{"compound": "β-SeO2", "space_group": "Pmc21", "system": "Ti substituting for Se (site 2 of 2), 1 in 8", "method": "r²SCAN+rVV10", "doped-site bond distance d_avg, averaged over the 3 nearest neighbours [Å]": 1.828, "volume change per atom [%]": 9.040}
{"compound": "ordered ZrSe0.75Te1.25", "space_group": "Pm", "system": "2D slab, 2 layers", "method": "r²SCAN+D3(BJ)", "cleavage energy [J m-2]": 0.37}
{"compound": "InAl3PAs3", "space_group": "R3m", "system": "(11-20) surface, 8.1 Å film", "method": "DFT-r2SCAN", "ionization potential (IP) [eV]": 5.63}
{"compound": "Cs2SCl4Br2", "space_group": "I4/mmm", "method": "HSE03", "theoretical energy gap [eV]": 2.56}
{"compound": "Au2Ag", "space_group": "Fddd", "method": "DFT-HSE06", "near-Fermi-level density of states (DOS, window half-width ≈ 0.4 eV) [states/eV per atom]": 0.251}
{"compound": "LaPt", "space_group": "Fm-3m", "system": "(110)-oriented surface, 16.8 Å film", "method": "sX-LDA", "remark": "doubtful: it includes the strain energy of another functional's geometry", "surface energy [J m-2]": 1.15}
{"compound": "Cd5Hg2S6Se", "space_group": "Imm2", "method": "DFT-r2SCAN", "theoretical largest eigenvalue gap in the neighborhood of the Fermi level [eV]": 0.671, "theoretical energy of the lowest unoccupied state relative to the highest occupied state [eV]": 0.671}
{"compound": "Cu3AgBr2Cl6", "space_group": "Cm", "method": "optB88-vdW", "remark": "doubtful: it includes the strain energy of another functional's geometry", "ΔE_mix vs. Pm Ag2BrCl3 and Pm Cu2BrCl3 [meV/atom]": 7.851}
{"compound": "La2GaTe", "space_group": "Cmcm", "system": "(001) surface, 13.1 Å film", "method": "DFT-r2SCAN", "average nearest-neighbour interatomic distance [Å]": 3.059, "distance between the top and bottom atomic planes of the slab [Å]": 11.47, "min. internuclear distance [Å]": 2.664}
{"compound": "Sc2ZrCoCu2Al3", "space_group": "Amm2", "method": "DFT-r2SCAN", "lattice constant a [Å]": 3.998, "cell parameter along the b axis [Å]": 11.35, "cell length c [Å]": 6.456, "theoretical density [g/cm^3]": 5.080, "average nearest-neighbour interatomic distance [Å]": 2.561, "min. internuclear distance [Å]": 2.515}
{"compound": "clinopyroxene CaFeGe2O6", "method": "MACE-MPA-0 (machine-learned potential)", "remark": "without LO-TO splitting", "highest-frequency Γ mode without LO–TO splitting [cm^-1]": 769}
{"compound": "NbRuNiAl", "space_group": "I-4m2", "system": "(100)-oriented surface, 6.0 Å film", "method": "r²SCAN+rVV10", "workfunction [eV]": 4.38}
{"compound": "MnFe2CoNi2", "space_group": "P4mm", "method": "PET-OMat-S (machine-learned potential)", "lowest zone-center optical phonon frequency (negative if imaginary) [cm^-1]": 109.6}
{"compound": "Ag5Al", "space_group": "Cmmm", "system": "(010)-oriented surface, 18.1 Å film", "method": "r²SCAN+D4", "workfunction [eV]": 4.18}
{"compound": "UAg2Tl2Se4", "space_group": "C2/m", "system": "(010)-oriented surface, 8.3 Å film", "method": "DFT (LDA)", "CBM depth below vacuum [eV]": 4.36}
{"compound": "RbCu2VS4", "space_group": "Ama2", "system": "point defect P_S (next to 2 Cu and 1 V), 1 in 16", "method": "AM05+U", "remark": "doubtful: the result may have an error that comes from the set-up or the analysis", "largest local magnetic moment (spin contribution) [Bohr magnetons]": 0.190}
{"compound": "V2RhPd2", "space_group": "I4/mmm", "method": "DFT-PBEsol", "near-Fermi-level density of states (DOS, window half-width ≈ 0.2 eV) [states/eV per atom]": 0.755, "Hill-averaged shear modulus GH [GPa]": 101.2, "Hill-averaged Young's modulus [GPa]": 264.8, "C11 [GPa]": 426.6, "C12 [GPa]": 104.9, "C13 [GPa]": 160.6}
{"compound": "Y6SiSe3S2", "space_group": "C2/m", "method": "DFT (LDA)", "near-Fermi-level density of states (DOS, window half-width ≈ 0.4 eV) [states/eV per atom]": 0.385}
{"compound": "TeAsI", "space_group": "C2/m", "system": "point defect P_As, 1 in 12", "method": "r²SCAN+D3(BJ)", "substitutional energy [eV]": 0.47}
{"compound": "CsCl-type LuCd", "space_group": "Pm-3m", "method": "r²SCAN+SOC", "near-Fermi-level density of states (DOS, window half-width ≈ 0.2 eV) [states/eV per atom]": 0.638, "average band velocity magnitude at EF [10⁵ m/s]": 5.648}
{"compound": "NiPt", "system": "(001) film, about 8 Å thick, with Ru for the outermost Ni", "method": "DFT-PBEsol", "remark": "doubtful", "near-Fermi-level density of states (DOS, window half-width ≈ 0.2 eV) [states/eV per atom]": 1.821}
{"compound": "TeSePtS6", "space_group": "Cm", "method": "HSE06+D3", "remark": "doubtful: the cell and its end members may not have kept one structure", "ΔE_mix vs. C2/m Te2PtS6 and C2/m Se2PtS6 [meV/atom]": 10.26}
{"compound": "Hf2ZrTaSe8", "space_group": "Pm", "system": "2D slab, 1 layer", "method": "vdW-DF2", "remark": "doubtful", "workfunction [eV]": 5.28}
{"compound": "Cs3Cl2Br", "space_group": "P-3m1", "method": "PBEsol+D3(BJ)", "average volume per atom [A^3/atom]": 40.6}